Computed values

According to DFT (PBEsol), a free-standing 2D crystal of vanadium(IV) selenide (remark: without LO-TO splitting) has a highest zone-center phonon of 352 cm-1.
At the SevenNet-0 (machine-learned potential) level, Ag5NiSn2 in Pm, monoclinic (+0.5% (100) biaxial strain) shows a volume of 18.4 Å³/atom.
At the DFT-LDA level, moschelite (mercury(I) iodide) in I4/mmm, tetragonal (P = 1 GPa) shows a calculated smallest direct gap of 1.752 eV.
According to PBEsol+D3(BJ)-ATM, In2GaAlS6 in P-6m2, hexagonal has an elastic Debye temperature of 327.3 K.
According to LDA (VWN), Mn3Rh3Sn2 in P4mm, tetragonal (cell parameters taken from Mn3Fe3Sn2) has a density of states within about 0.2 eV of the Fermi level of 0.927 states/eV per atom, a spin polarisation near the Fermi level of 3.09 % and a largest spin moment on one atom of 2.299 μB.
At the DFT (PBEsol) level, Cu5FBr4 in I4/mmm (remark: doubtful) shows a density of states within about 0.2 eV of the Fermi level of 0.092 states/eV per atom.
According to MACE-MPA-0 (machine-learned potential), In3GaAs4 in Pmm2, orthorhombic has an elastic Debye temperature of 226.2 K.
At the LAK level, SrSc2TiO6 in R32, rhombohedral shows a volume of 13.0 Å³/atom.